DFT results

monoclinic CdSbP (100) (space group C2, #5), 4.4 Å film
functional: LDA
remark: doubtful: it includes the strain energy of another functional's geometry
surface energy σ: 0.51 J m-2